We ran r²SCAN on silicon-nitrogen glass (45 at.% Si and 55 at.% N, mass density 2.775 g cm⁻³) (remark: a learned potential made the glass) and found that its total dielectric constant (electronic + ionic) is 9.04.

When Mg0.5Hf0.35Al0.15Ox glass is calculated with r2SCAN with HSE06's shift (remark: a learned potential made the glass), the calculated optical band gap (Tauc) is 5.51 eV and the index of refraction at 633 nm is 1.860.

When amorphous Al60Sr21Hf19 oxide is calculated with r2SCAN with HSE06's shift (remark: a learned potential made the glass), the calculated optical band gap (Tauc) is 5.83 eV and the index of refraction at 633 nm is 1.749.

We ran r2SCAN+rVV10 on Al0.58Sr0.22Hf0.2Ox glass (remark: a learned potential made the glass) and found that its density is 4.808 g/cm³, its Young's modulus (Y) is 107 GPa, its average cation coordination number is 5.23, its average bond length is 2.104 Å and its formation energy E_f is -3.36 eV atom⁻¹.